First-principles data

| Crystal | Space group | System | observed | Functional | Remark | Result |
|---|---|---|---|---|---|---|
| L12 La3In | Pm-3m | - | - | PBE+rVV10L | - | min. optical phonon freq. at Γ (imag. as negative) 38.91 cm-1 |
| HfZr2TiO8 | C222 | -1.6% uniaxial strain along [001] | - | PET-OMat-S (machine-learned potential) | - | min. optical phonon freq. at Γ (imag. as negative) 94.91 cm-1 |
| Pb2AsVO6 | Amm2 | - | - | SevenNet-0 (machine-learned potential) | doubtful: it relaxed to a cell whose proportions differ from the given one's by over 8% | min. optical phonon freq. at Γ (imag. as negative) -110.1 cm-1 |
| half-Heusler ScNiSb | F-43m | - | - | DFT (PBEsol) | - | min. optical phonon freq. at Γ (imag. as negative) 204.7 cm-1 |
| Li3N | P6/mmm | -0.5% uniaxial strain along [0001] | unstrained Li3N (P6/mmm): refractive index = 2.12 (at 589 nm, only one index listed) | DFT (PBEsol) | - | min. optical phonon freq. at Γ (imag. as negative) -93.77 cm-1; ⟨ε∞⟩ 5.973; long-wavelength refractive index n∞ averaged over polarisation directions 2.444 |
| SrAgNiAs2 | I-4m2 | - | - | MACE-MPA-0 (machine-learned potential) | - | min. optical phonon freq. at Γ (imag. as negative) -31.43 cm-1 |
| Ce2Co2AlAs | P4mm | - | - | PET-OMat-S (machine-learned potential) | - | min. optical phonon freq. at Γ (imag. as negative) 73.27 cm-1 |
| GeSb2O6 | R3 | - | - | SevenNet-l3i5 (machine-learned potential) | - | min. optical phonon freq. at Γ (imag. as negative) 95.76 cm-1 |